Relaxed structures from a DFT study of Ag on Zn's site next to Al on Zn's site in ZnO (P63mc)

They can include metastable forms and reference structures, such as a clean host or a free molecule. Learned potentials proposed many of the starting structures, and made any amorphous part.

A periodic cell (AgAlO150Zn148, charge +1, net moment 1 μB), relaxed in HSE06:
300
Lattice="16.2469 0 0 -8.1234 14.0702 0 0 0 15.663" pbc="T T T"
Zn -0.024 1.942 0.007
Zn 3.335 1.933 0.03
Zn 6.535 1.869 0.004
Zn 4.9 4.709 0.009
Zn 6.492 7.468 0.004
Zn 8.094 10.194 0.028
Zn 1.622 10.315 -0.001
Zn 6.423 13.116 0.008
Zn 0.014 13.152 0.009
O -3.25 13.137 1.791
O -0.006 1.891 1.985
O 3.271 1.875 1.996
O 6.501 1.865 1.978
O 9.751 1.875 1.98
O 13.001 1.874 1.978
O -1.628 4.699 1.983
O 1.631 4.688 1.978
O 4.882 4.687 1.991
O 8.125 4.683 1.979
O 11.375 4.689 1.979
O -3.253 7.512 1.981
O -0.004 7.511 1.976
O 3.249 7.502 1.981
O 6.499 7.493 1.989
O 9.75 7.504 1.979
O -4.879 10.332 1.971
O -1.637 10.332 1.972
O 1.617 10.322 1.983
O 4.87 10.314 1.982
O 8.118 10.299 2.001
O -0.012 13.138 1.984
O 3.235 13.132 1.983
O 6.481 13.13 1.986
O -6.537 13.158 2.017
Zn 4.887 0.943 2.613
Zn 8.138 0.945 2.62
Zn 11.378 0.939 2.609
Zn 14.621 0.938 2.613
Zn 1.617 0.986 2.623
Zn -0.004 3.772 2.614
Zn 3.253 3.768 2.622
Zn 6.506 3.752 2.614
Zn 9.754 3.753 2.609
Zn 12.999 3.751 2.606
Zn -1.628 6.574 2.609
Zn 1.62 6.569 2.602
Zn 4.87 6.566 2.616
Zn 8.127 6.56 2.608
Zn 11.374 6.562 2.607
Zn -3.257 9.379 2.607
Zn -0.006 9.382 2.605
Zn 3.242 9.378 2.607
Zn 6.482 9.365 2.621
Zn 9.751 9.372 2.615
Zn -4.889 12.197 2.563
Zn -1.618 12.191 2.602
Zn 1.62 12.192 2.616
Zn 4.854 12.187 2.614
Zn 8.079 12.169 2.62
O -4.872 12.213 4.538
O 1.626 0.943 4.596
O 4.874 0.922 4.577
O 8.122 0.937 4.596
O 11.372 0.937 4.593
O 14.626 0.936 4.597
O 3.251 3.748 4.601
O 6.498 3.745 4.595
O 0 3.754 4.597
O 9.749 3.75 4.593
O 12.999 3.752 4.591
O -1.628 6.573 4.593
O 1.62 6.567 4.588
O 4.871 6.564 4.598
O 8.125 6.564 4.592
O 11.373 6.568 4.591
O -3.256 9.391 4.588
O -0.009 9.388 4.588
O 3.243 9.381 4.591
O 6.495 9.378 4.602
O 9.75 9.386 4.597
O -1.646 12.206 4.568
O 1.614 12.196 4.597
O 4.869 12.194 4.597
O 8.121 12.193 4.596
Zn -0.003 1.881 5.229
Zn 3.253 1.876 5.227
Zn 6.499 1.873 5.224
Zn 9.751 1.877 5.224
Zn 12.998 1.877 5.218
Zn -1.628 4.695 5.217
Zn 1.624 4.695 5.222
Zn 4.877 4.69 5.224
Zn 8.125 4.688 5.22
Zn 11.374 4.691 5.216
Zn -3.253 7.511 5.218
Zn -0.002 7.509 5.216
Zn 3.245 7.504 5.218
Zn 6.499 7.499 5.22
Zn 9.749 7.504 5.218
Zn -4.877 10.334 5.211
Zn -1.63 10.323 5.216
Zn 1.62 10.317 5.22
Zn 4.867 10.316 5.221
Zn 8.12 10.314 5.226
Zn -6.502 13.135 5.216
Zn -3.261 13.129 5.239
Zn -0.009 13.132 5.221
Zn 3.243 13.133 5.222
Zn 6.493 13.132 5.227
O 0.005 1.874 7.214
O 3.249 1.871 7.21
O 6.497 1.872 7.205
O 9.746 1.874 7.208
O 12.999 1.875 7.203
O -1.625 4.693 7.202
O 1.625 4.691 7.205
O 4.876 4.686 7.208
O 8.123 4.688 7.204
O 11.374 4.69 7.201
O -3.252 7.513 7.203
O -0.002 7.509 7.201
O 3.247 7.504 7.202
O 6.499 7.501 7.204
O 9.749 7.506 7.202
O -4.875 10.333 7.196
O -1.629 10.325 7.199
O 1.619 10.319 7.205
O 4.87 10.318 7.204
O 8.124 10.322 7.211
O -6.498 13.133 7.201
O -3.258 13.13 7.213
O -0.009 13.132 7.203
O 3.245 13.132 7.206
O 6.501 13.13 7.211
Zn 1.625 0.934 7.845
Zn 4.876 0.94 7.836
Zn 8.124 0.937 7.834
Zn 11.375 0.938 7.828
Zn 14.621 0.939 7.829
Zn -0.001 3.756 7.828
Zn 3.248 3.754 7.828
Zn 6.501 3.751 7.831
Zn 9.75 3.753 7.827
Zn 12.998 3.752 7.826
Zn -1.627 6.57 7.823
Zn 1.622 6.569 7.827
Zn 4.872 6.566 7.825
Zn 8.125 6.565 7.826
Zn 11.373 6.566 7.825
Zn -3.253 9.386 7.828
Zn -0.006 9.382 7.829
Zn 3.245 9.379 7.827
Zn 6.495 9.378 7.822
Zn 9.751 9.38 7.822
Zn -1.626 12.193 7.836
Zn 1.62 12.195 7.828
Zn 4.87 12.192 7.827
Zn 8.125 12.196 7.841
Zn -4.885 12.196 7.85
O 1.63 0.93 9.842
O 4.88 0.94 9.821
O 8.123 0.936 9.824
O 11.376 0.937 9.814
O 14.624 0.937 9.816
O 6.502 3.748 9.819
O 0.002 3.754 9.814
O 3.25 3.752 9.815
O 9.75 3.752 9.814
O 13 3.75 9.812
O -1.625 6.57 9.81
O 1.622 6.567 9.814
O 4.872 6.565 9.81
O 8.126 6.564 9.812
O 11.374 6.566 9.811
O -3.252 9.389 9.818
O -0.007 9.384 9.818
O 3.245 9.38 9.812
O 6.494 9.376 9.808
O 9.754 9.378 9.809
O -4.886 12.201 9.84
O -1.626 12.194 9.822
O 1.619 12.195 9.816
O 4.872 12.191 9.814
O 8.131 12.197 9.835
Zn -0.005 1.882 10.433
Zn 3.258 1.883 10.436
Zn 6.504 1.878 10.447
Zn 9.754 1.877 10.433
Zn 12.999 1.877 10.438
Zn -1.626 4.694 10.431
Zn 1.626 4.694 10.436
Zn 4.877 4.693 10.432
Zn 8.128 4.69 10.436
Zn 11.376 4.69 10.433
Zn -3.25 7.505 10.43
Zn -0.001 7.505 10.435
Zn 3.249 7.504 10.434
Zn 6.499 7.5 10.431
Zn 9.749 7.5 10.434
Zn -4.879 10.315 10.444
Zn -1.627 10.318 10.447
Zn 1.623 10.317 10.434
Zn 4.872 10.314 10.434
Zn 8.121 10.304 10.421
Zn -3.249 13.134 10.428
Zn 0 13.131 10.444
Zn 3.248 13.132 10.433
Zn 6.491 13.132 10.433
Zn -6.505 13.133 10.484
O -0.001 1.884 12.424
O 3.283 1.882 12.432
O 6.499 1.871 12.447
O 9.755 1.875 12.422
O 13.005 1.873 12.427
O -1.626 4.696 12.418
O 1.632 4.689 12.426
O 4.884 4.691 12.419
O 8.128 4.685 12.425
O 11.379 4.687 12.421
O -3.25 7.509 12.417
O -0.001 7.509 12.424
O 3.249 7.502 12.421
O 6.501 7.491 12.416
O 9.751 7.499 12.424
O -4.88 10.325 12.436
O -1.629 10.334 12.446
O 1.622 10.317 12.423
O 4.873 10.313 12.422
O 8.119 10.287 12.407
O -3.241 13.14 12.419
O -0.009 13.129 12.442
O 3.241 13.132 12.421
O 6.489 13.13 12.424
O -6.507 13.133 12.513
Zn 4.886 0.931 13.036
Zn 8.14 0.942 13.042
Zn 11.38 0.936 13.044
Zn 14.627 0.935 13.048
Zn 1.636 0.988 13.026
Zn -0.003 3.766 13.044
Zn 3.26 3.768 13.048
Zn 6.504 3.759 13.045
Zn 9.756 3.752 13.042
Zn 13.003 3.752 13.045
Zn -1.627 6.57 13.042
Zn 1.624 6.569 13.045
Zn 4.873 6.567 13.041
Zn 8.125 6.562 13.045
Zn 11.377 6.561 13.042
Zn -3.254 9.374 13.045
Zn 0.002 9.38 13.044
Zn 3.247 9.376 13.045
Zn 6.489 9.362 13.045
Zn 9.744 9.369 13.046
Zn 8.081 12.147 13.023
Zn -1.629 12.201 13.04
Zn 1.627 12.189 13.042
Zn 4.861 12.186 13.043
Zn -4.85 12.19 13.056
O 8.135 0.938 15.031
O 11.38 0.933 15.033
O 14.646 0.923 15.041
O 1.69 1.191 15.009
O 6.497 3.723 15.038
O 9.753 3.749 15.03
O 13.005 3.747 15.033
O -0.007 3.797 15.029
O 3.292 3.774 15.036
O -1.626 6.581 15.028
O 1.621 6.573 15.033
O 4.867 6.561 15.028
O 8.129 6.556 15.035
O 11.379 6.56 15.029
O 6.461 9.324 15.029
O -3.242 9.375 15.03
O -0.02 9.407 15.034
O 3.234 9.376 15.032
O 9.769 9.383 15.038
O 7.923 12.006 15.008
O -4.584 12.202 15.038
O 1.59 12.192 15.032
O 4.82 12.178 15.029
O 4.901 0.763 15.095
O -1.728 12.292 15.098
Ag -6.736 13.255 15.546
Zn 9.767 1.881 15.658
Zn 13.007 1.872 15.656
Zn -1.635 4.713 15.66
Zn 1.639 4.695 15.652
Zn 8.131 4.68 15.657
Zn 11.379 4.685 15.656
Zn -3.251 7.502 15.658
Zn -0.002 7.515 15.652
Zn 3.248 7.503 15.657
Zn 9.759 7.492 15.656
Zn -4.86 10.325 15.65
Zn -1.641 10.317 15.657
Zn 4.865 10.303 15.656
Al -3.219 13.122 15.652
Zn 3.219 13.131 15.661

A periodic cell (AgAlO150Zn148, charge +1, net moment 1 μB), relaxed in HSE06:
300
Lattice="16.2469 0 0 -8.1234 14.0702 0 0 0 15.663" pbc="T T T"
Zn -0.06 1.906 0.017
Zn 3.255 1.853 0.021
Zn 6.51 1.865 0.008
Zn 4.868 4.683 0.004
Zn -4.843 10.307 -0.001
Zn -1.631 10.309 -0.001
Zn 1.628 10.312 0
Al -3.212 13.108 0.002
Zn 0.017 13.151 0.011
Ag -6.67 13.107 0.108
O -3.223 13.13 1.803
O 0.002 1.884 1.993
O 3.262 1.873 1.987
O 6.494 1.866 1.981
O 9.746 1.881 1.981
O 12.999 1.877 1.981
O -1.626 4.693 1.981
O 1.63 4.685 1.982
O 4.878 4.69 1.984
O 8.119 4.691 1.978
O 11.369 4.695 1.98
O -3.248 7.505 1.981
O 0.001 7.507 1.978
O 3.252 7.504 1.981
O 6.502 7.512 1.98
O 9.748 7.521 1.975
O -4.858 10.333 1.982
O -1.625 10.327 1.976
O 1.626 10.321 1.983
O 4.879 10.323 1.975
O 8.135 10.351 1.964
O 0.004 13.14 1.986
O 3.249 13.136 1.981
O 6.514 13.134 1.97
O -6.437 13.178 2.24
Zn 4.879 0.941 2.614
Zn 8.134 0.947 2.621
Zn 11.373 0.943 2.609
Zn 14.619 0.94 2.615
Zn -0.005 3.768 2.619
Zn 3.256 3.764 2.619
Zn 6.501 3.755 2.613
Zn 9.747 3.759 2.609
Zn 12.994 3.757 2.606
Zn -1.623 6.568 2.61
Zn 1.627 6.567 2.607
Zn 4.879 6.572 2.609
Zn 8.127 6.57 2.602
Zn 11.369 6.571 2.605
Zn -3.242 9.369 2.614
Zn 0.006 9.377 2.609
Zn 3.256 9.381 2.605
Zn 6.508 9.391 2.599
Zn 9.75 9.394 2.604
Zn -4.819 12.177 2.65
Zn -1.594 12.186 2.61
Zn 1.635 12.192 2.615
Zn 4.878 12.198 2.603
Zn 1.624 1.011 2.691
Zn 8.117 12.206 2.659
O 4.878 0.923 4.58
O 8.122 0.939 4.598
O 11.37 0.941 4.592
O 14.625 0.942 4.598
O 6.498 3.748 4.594
O 0 3.759 4.6
O 3.256 3.752 4.599
O 9.746 3.754 4.593
O 12.997 3.756 4.591
O -1.623 6.57 4.593
O 1.626 6.566 4.592
O 4.876 6.567 4.592
O 8.126 6.567 4.586
O 11.374 6.571 4.589
O -3.243 9.381 4.593
O -0.001 9.385 4.591
O 3.251 9.382 4.589
O 6.507 9.385 4.583
O 9.754 9.389 4.588
O -4.832 12.194 4.618
O -1.628 12.203 4.575
O 1.623 12.195 4.595
O 4.877 12.2 4.587
O 8.124 12.197 4.63
O 1.631 0.97 4.66
Zn -0.012 1.891 5.248
Zn 6.501 1.877 5.227
Zn 9.749 1.881 5.224
Zn 12.994 1.882 5.216
Zn -1.628 4.696 5.221
Zn 1.628 4.692 5.226
Zn 4.879 4.696 5.226
Zn 8.123 4.693 5.22
Zn 11.371 4.694 5.216
Zn -3.248 7.503 5.222
Zn 0.002 7.506 5.22
Zn 3.251 7.505 5.216
Zn 6.502 7.507 5.211
Zn 9.748 7.507 5.213
Zn -4.866 10.31 5.231
Zn -1.622 10.32 5.222
Zn 1.628 10.317 5.22
Zn 4.878 10.32 5.208
Zn 8.127 10.314 5.232
Zn -6.48 13.14 5.211
Zn 0.005 13.134 5.225
Zn 3.25 13.135 5.216
Zn 6.494 13.139 5.234
Zn 3.27 1.888 5.251
Zn -3.229 13.137 5.266
O -0.001 1.88 7.228
O 3.261 1.877 7.23
O 6.497 1.874 7.21
O 9.743 1.876 7.209
O 12.992 1.879 7.2
O -1.625 4.692 7.206
O 1.628 4.689 7.211
O 4.874 4.687 7.211
O 8.12 4.689 7.205
O 11.37 4.692 7.201
O -3.249 7.507 7.207
O 0.001 7.506 7.205
O 3.249 7.503 7.202
O 6.498 7.502 7.196
O 9.747 7.503 7.197
O -4.868 10.316 7.212
O -1.623 10.322 7.205
O 1.623 10.318 7.205
O 4.872 10.316 7.193
O 8.126 10.315 7.214
O -6.49 13.133 7.207
O -3.24 13.136 7.236
O -0.003 13.133 7.207
O 3.245 13.134 7.2
O 6.496 13.134 7.216
Zn 1.627 0.937 7.835
Zn 8.123 0.938 7.838
Zn 11.371 0.939 7.826
Zn 14.614 0.944 7.828
Zn -0.001 3.76 7.837
Zn 3.25 3.757 7.844
Zn 6.5 3.752 7.836
Zn 9.747 3.755 7.828
Zn 12.995 3.755 7.827
Zn -1.624 6.567 7.829
Zn 1.625 6.567 7.83
Zn 4.874 6.567 7.827
Zn 8.123 6.567 7.825
Zn 11.372 6.567 7.826
Zn -3.244 9.379 7.838
Zn 0.001 9.379 7.832
Zn 3.249 9.379 7.824
Zn 6.493 9.376 7.818
Zn 9.753 9.374 7.827
Zn -4.874 12.191 7.835
Zn -1.614 12.188 7.849
Zn 1.625 12.194 7.83
Zn 4.867 12.189 7.819
Zn 8.128 12.197 7.823
Zn 4.881 0.943 7.858
O 1.625 0.933 9.832
O 4.874 0.938 9.843
O 8.117 0.935 9.828
O 11.368 0.938 9.813
O 14.614 0.946 9.811
O 3.247 3.745 9.833
O 6.497 3.746 9.825
O -0.001 3.754 9.824
O 9.745 3.753 9.815
O 12.994 3.754 9.813
O -1.625 6.565 9.816
O 1.623 6.562 9.817
O 4.87 6.56 9.814
O 8.122 6.565 9.813
O 11.371 6.566 9.813
O -3.245 9.381 9.826
O -0.004 9.379 9.821
O 3.245 9.375 9.81
O 6.487 9.371 9.803
O 9.756 9.373 9.812
O -4.872 12.188 9.823
O -1.621 12.189 9.833
O 1.617 12.193 9.818
O 4.86 12.187 9.803
O 8.122 12.192 9.817
Zn -0.009 1.876 10.43
Zn 9.748 1.879 10.435
Zn 12.989 1.88 10.437
Zn -1.63 4.69 10.438
Zn 1.622 4.691 10.445
Zn 4.873 4.689 10.442
Zn 8.122 4.691 10.438
Zn 11.37 4.691 10.436
Zn -3.251 7.499 10.435
Zn -0.001 7.501 10.438
Zn 3.248 7.502 10.436
Zn 6.495 7.499 10.434
Zn 9.746 7.499 10.438
Zn -4.874 10.312 10.444
Zn 1.625 10.315 10.435
Zn 4.869 10.314 10.431
Zn 8.118 10.3 10.402
Zn -6.496 13.123 10.434
Zn -3.248 13.125 10.434
Zn 3.245 13.132 10.433
Zn 6.481 13.135 10.401
Zn 3.246 1.874 10.452
Zn 6.5 1.877 10.456
Zn -1.622 10.313 10.454
Zn 0.002 13.131 10.45
O -0.007 1.869 12.423
O 9.741 1.878 12.424
O 12.987 1.881 12.425
O -1.628 4.687 12.426
O 1.624 4.68 12.435
O 4.866 4.68 12.432
O 8.115 4.686 12.428
O 11.368 4.691 12.424
O -3.25 7.501 12.423
O 0 7.502 12.428
O 3.245 7.498 12.424
O 6.491 7.492 12.421
O 9.745 7.502 12.428
O -4.875 10.319 12.437
O 1.623 10.315 12.424
O 4.869 10.315 12.419
O 8.117 10.283 12.386
O -6.491 13.108 12.439
O -3.244 13.128 12.427
O -0.011 13.128 12.448
O 3.235 13.134 12.421
O 6.465 13.144 12.384
O 3.251 1.854 12.459
O 6.484 1.866 12.457
O -1.625 10.327 12.453
Zn 8.083 12.17 12.934
Zn 1.604 0.917 13.012
Zn 4.873 0.918 13.04
Zn 8.129 0.94 13.047
Zn 11.367 0.938 13.044
Zn 14.606 0.935 13.037
Zn -0.008 3.748 13.045
Zn 6.495 3.755 13.05
Zn 9.746 3.755 13.045
Zn 12.991 3.755 13.048
Zn -1.626 6.562 13.045
Zn 1.623 6.561 13.048
Zn 4.868 6.561 13.045
Zn 8.119 6.565 13.045
Zn 11.371 6.565 13.046
Zn -3.252 9.369 13.047
Zn 0.006 9.373 13.047
Zn 3.248 9.374 13.043
Zn 6.49 9.37 13.035
Zn 9.741 9.378 13.038
Zn -1.629 12.195 13.043
Zn 1.625 12.186 13.044
Zn 4.861 12.192 13.035
Zn 3.245 3.746 13.05
Zn -4.861 12.185 13.06
O 7.934 12.118 14.885
O 8.116 0.938 15.036
O 11.358 0.938 15.033
O 14.603 0.939 15.03
O 1.594 1.005 15.015
O 3.257 3.703 15.045
O 6.481 3.72 15.042
O -0.005 3.757 15.035
O 9.738 3.756 15.032
O 12.99 3.757 15.036
O 4.866 6.548 15.034
O -1.62 6.567 15.032
O 1.624 6.555 15.037
O 8.122 6.566 15.035
O 11.367 6.574 15.034
O -3.231 9.365 15.034
O -0.011 9.397 15.038
O 3.24 9.371 15.031
O 6.481 9.359 15.026
O 9.761 9.415 15.035
O -4.575 12.186 15.046
O 1.592 12.189 15.034
O 4.82 12.186 15.023
O 4.873 0.747 15.105
O -1.722 12.285 15.102
Zn 8.096 10.296 15.641
Zn 6.427 13.135 15.646
Zn 9.746 1.888 15.66
Zn 12.977 1.883 15.658
Zn -1.633 4.697 15.659
Zn 1.627 4.68 15.66
Zn 8.114 4.688 15.656
Zn 11.363 4.697 15.658
Zn -3.247 7.489 15.659
Zn 0.002 7.505 15.656
Zn 3.247 7.498 15.66
Zn 6.489 7.489 15.659
Zn 9.745 7.517 15.652
Zn 4.864 10.313 15.651
Zn 3.219 13.135 15.659

A periodic cell (AgAlO150Zn148), relaxed in HSE06:
300
Lattice="16.2469 0 0 -8.1234 14.0702 0 0 0 15.663" pbc="T T T"
Zn 3.244 1.874 0.003
Zn 6.509 1.865 0.004
Zn 9.754 1.889 0
Zn 4.883 4.696 0.007
Zn -3.25 7.494 -0.002
Zn 6.492 7.483 0.003
Zn 1.63 10.315 0
Ag -6.547 13.093 0.041
Zn 3.226 13.138 -0.001
Zn 0.027 13.157 0.014
O -3.228 13.126 1.792
O -0.005 1.888 1.982
O 3.264 1.873 1.981
O 6.495 1.863 1.98
O 9.746 1.88 1.984
O 12.995 1.878 1.982
O -1.631 4.697 1.985
O 1.629 4.687 1.975
O 4.881 4.687 1.991
O 8.121 4.685 1.982
O 11.369 4.693 1.983
O -3.249 7.502 1.985
O -0.001 7.508 1.979
O 3.249 7.502 1.982
O 6.497 7.494 1.989
O 9.748 7.509 1.98
O -4.86 10.318 1.979
O -1.627 10.327 1.975
O 1.621 10.321 1.985
O 4.87 10.316 1.978
O 8.118 10.31 1.986
O -0.001 13.139 1.99
O 3.236 13.136 1.986
O 6.486 13.132 1.983
O -6.488 13.137 2.326
Zn 4.87 0.936 2.599
Zn 8.132 0.946 2.62
Zn 11.375 0.941 2.609
Zn 14.626 0.936 2.602
Zn 1.615 0.969 2.637
Zn 6.5 3.749 2.612
Zn -0.004 3.76 2.602
Zn 3.251 3.755 2.607
Zn 9.749 3.756 2.612
Zn 12.996 3.753 2.605
Zn -1.623 6.568 2.61
Zn 1.624 6.563 2.6
Zn 4.871 6.565 2.613
Zn 8.126 6.565 2.606
Zn 11.37 6.568 2.608
Zn -3.246 9.37 2.612
Zn 0.001 9.378 2.607
Zn 3.25 9.378 2.604
Zn 6.493 9.375 2.604
Zn 9.747 9.389 2.605
Zn -4.859 12.175 2.623
Zn -1.607 12.188 2.604
Zn 1.628 12.191 2.618
Zn 4.867 12.193 2.602
Zn 8.1 12.184 2.631
O 4.88 0.921 4.57
O 8.123 0.937 4.599
O 11.367 0.939 4.594
O 14.618 0.941 4.592
O 1.628 0.975 4.637
O 6.499 3.746 4.595
O -0.003 3.762 4.59
O 3.256 3.754 4.592
O 9.746 3.752 4.597
O 12.994 3.756 4.591
O -1.624 6.571 4.595
O 1.623 6.567 4.588
O 4.871 6.563 4.597
O 8.124 6.562 4.592
O 11.374 6.567 4.593
O -3.242 9.376 4.593
O -0.003 9.384 4.591
O 3.244 9.378 4.591
O 6.493 9.371 4.592
O 9.753 9.38 4.592
O -4.823 12.181 4.611
O -1.627 12.201 4.572
O 1.618 12.192 4.599
O 4.862 12.194 4.59
O 8.096 12.176 4.634
Zn -6.494 13.131 5.143
Zn -0.009 1.886 5.224
Zn 3.261 1.881 5.226
Zn 6.497 1.873 5.22
Zn 9.749 1.878 5.226
Zn 12.995 1.879 5.212
Zn -1.627 4.693 5.215
Zn 1.626 4.689 5.212
Zn 4.876 4.691 5.221
Zn 8.122 4.689 5.223
Zn 11.372 4.692 5.219
Zn -3.249 7.502 5.222
Zn 0.002 7.505 5.218
Zn 3.247 7.503 5.217
Zn 6.498 7.5 5.216
Zn 9.747 7.504 5.215
Zn -4.869 10.31 5.226
Zn -1.625 10.32 5.219
Zn 1.625 10.315 5.222
Zn 4.872 10.317 5.211
Zn 8.119 10.306 5.224
Zn 0 13.133 5.224
Zn 3.245 13.134 5.219
Zn 6.486 13.135 5.22
Zn -3.237 13.133 5.253
O -0.004 1.882 7.21
O 3.262 1.878 7.209
O 6.501 1.875 7.203
O 9.744 1.876 7.211
O 12.989 1.881 7.197
O -1.627 4.694 7.201
O 1.627 4.692 7.198
O 4.876 4.688 7.206
O 8.121 4.688 7.208
O 11.371 4.691 7.205
O -3.249 7.507 7.208
O 0 7.506 7.205
O 3.248 7.503 7.203
O 6.498 7.499 7.201
O 9.748 7.499 7.201
O -4.869 10.313 7.209
O -1.623 10.321 7.203
O 1.622 10.318 7.208
O 4.869 10.315 7.196
O 8.123 10.308 7.21
O -6.493 13.13 7.164
O -3.239 13.134 7.226
O -0.003 13.132 7.207
O 3.243 13.133 7.203
O 6.489 13.134 7.206
Zn 1.625 0.928 7.802
Zn 4.879 0.943 7.84
Zn 8.122 0.937 7.838
Zn 11.373 0.938 7.829
Zn 14.616 0.941 7.816
Zn 0 3.758 7.824
Zn 3.248 3.754 7.829
Zn 6.498 3.751 7.834
Zn 9.748 3.754 7.832
Zn 12.997 3.753 7.827
Zn -1.624 6.566 7.829
Zn 1.624 6.565 7.829
Zn 4.873 6.565 7.828
Zn 8.123 6.566 7.829
Zn 11.372 6.567 7.829
Zn -3.246 9.381 7.837
Zn -0.001 9.379 7.835
Zn 3.249 9.378 7.828
Zn 6.493 9.377 7.821
Zn 9.75 9.375 7.825
Zn -4.885 12.196 7.815
Zn -1.618 12.189 7.845
Zn 1.624 12.194 7.833
Zn 4.869 12.19 7.821
Zn 8.131 12.199 7.797
O 1.627 0.935 9.797
O 4.881 0.94 9.821
O 8.121 0.937 9.828
O 11.371 0.938 9.814
O 14.613 0.943 9.796
O 6.499 3.747 9.822
O 0 3.76 9.806
O 3.248 3.753 9.813
O 9.747 3.753 9.818
O 12.996 3.754 9.812
O -1.625 6.568 9.815
O 1.624 6.565 9.816
O 4.872 6.563 9.813
O 8.123 6.565 9.815
O 11.372 6.567 9.815
O -3.245 9.384 9.824
O -0.003 9.381 9.823
O 3.247 9.378 9.814
O 6.49 9.375 9.803
O 9.754 9.375 9.808
O -4.875 12.193 9.805
O -1.618 12.189 9.828
O 1.621 12.195 9.82
O 4.865 12.188 9.804
O 8.125 12.196 9.79
Zn -0.004 1.876 10.41
Zn 3.247 1.875 10.427
Zn 9.752 1.878 10.438
Zn 12.998 1.877 10.439
Zn -1.625 4.689 10.438
Zn 1.623 4.688 10.443
Zn 4.871 4.69 10.44
Zn 8.123 4.692 10.441
Zn 11.374 4.691 10.439
Zn -3.25 7.503 10.438
Zn 0.001 7.501 10.441
Zn 3.249 7.503 10.439
Zn 6.497 7.505 10.438
Zn 9.747 7.505 10.442
Zn -4.878 10.32 10.437
Zn 1.627 10.316 10.439
Zn 4.874 10.318 10.439
Zn 8.12 10.316 10.408
Zn -6.503 13.13 10.43
Zn -3.252 13.13 10.42
Zn 3.252 13.132 10.438
Zn 6.494 13.134 10.407
Zn 6.498 1.877 10.455
Zn -1.624 10.316 10.456
Zn 0.003 13.132 10.452
O -0.018 1.882 12.386
O 3.276 1.872 12.412
O 9.747 1.878 12.425
O 12.991 1.881 12.423
O -1.627 4.693 12.422
O 1.627 4.683 12.428
O 4.874 4.688 12.425
O 8.12 4.688 12.429
O 11.372 4.693 12.425
O -3.249 7.507 12.424
O 0.001 7.506 12.428
O 3.247 7.502 12.425
O 6.496 7.499 12.421
O 9.748 7.504 12.428
O -4.876 10.322 12.425
O 1.625 10.316 12.427
O 4.874 10.319 12.423
O 8.122 10.294 12.383
O -6.493 13.123 12.42
O -3.236 13.136 12.407
O -0.006 13.129 12.447
O 3.243 13.134 12.423
O 6.478 13.146 12.381
O 6.492 1.869 12.452
O -1.625 10.331 12.454
Zn 1.613 0.946 13.022
Zn 4.868 0.924 13.034
Zn 8.133 0.942 13.049
Zn 11.376 0.938 13.048
Zn 14.623 0.935 13.039
Zn 6.495 3.758 13.049
Zn 9.75 3.756 13.046
Zn 12.999 3.754 13.049
Zn -1.625 6.564 13.048
Zn 4.873 6.565 13.047
Zn 8.121 6.569 13.049
Zn 11.373 6.568 13.049
Zn 3.256 9.378 13.05
Zn 9.738 9.387 13.041
Zn -4.869 12.201 13.043
Zn -1.632 12.203 13.044
Zn 1.633 12.19 13.047
Zn 8.099 12.183 13.008
Zn -0.003 3.741 13.051
Zn 3.249 3.742 13.054
Zn 1.625 6.559 13.051
Zn -3.259 9.379 13.052
Zn 0.006 9.377 13.051
Zn 6.503 9.382 13.05
Zn 4.881 12.198 13.05
O 1.628 1.178 14.935
O 7.871 12.048 14.918
O 8.125 0.943 15.037
O 11.362 0.942 15.036
O 14.608 0.944 15.027
O 6.492 3.722 15.041
O -0.02 3.789 15.031
O 3.286 3.753 15.039
O 9.744 3.755 15.033
O 12.988 3.759 15.036
O -1.625 6.576 15.033
O 1.624 6.564 15.037
O 4.87 6.555 15.033
O 8.126 6.558 15.038
O 11.369 6.569 15.035
O 6.47 9.332 15.031
O -3.232 9.362 15.035
O -0.012 9.402 15.04
O 3.241 9.375 15.035
O 9.764 9.397 15.034
O -4.497 12.147 14.997
O 1.596 12.191 15.036
O 4.813 12.191 15.03
O 4.895 0.751 15.093
O -1.697 12.291 15.102
Zn 1.631 4.673 15.645
Zn 4.879 10.319 15.647
Zn -0.012 1.892 15.651
Zn 12.994 1.88 15.656
Zn -1.635 4.702 15.66
Zn 8.12 4.685 15.659
Zn 11.367 4.695 15.66
Zn 0.001 7.507 15.654
Zn 3.25 7.5 15.657
Zn 9.747 7.514 15.656
Zn -4.857 10.317 15.658
Zn -1.637 10.315 15.657
Zn 8.098 10.292 15.659
Al -3.197 13.114 15.653
Zn 6.462 13.131 15.653
